Calculated properties

| formula | space group | functional | remark | top zone-centre optical mode [cm^-1] |
|---|---|---|---|---|
| FeSi-type RuSi | P213 | PET-MAD-S 1.6 (machine-learned potential) | without LO-TO splitting | 404 |
| MgHfN2 | No. 156 | DFT-PBEsol | without LO-TO splitting | 677 |